First-principles data

CuPt-ordered In₂AsSb (space group No. 160)
functional: DFT (PBEsol)
formation energy from the elements: -0.11 eV per atom

Mg4 O8 Si1 Sn1 (space group No. 216)
functional: SevenNet-l3i5 (machine-learned potential)
formation energy from the elements: -2.46 eV per atom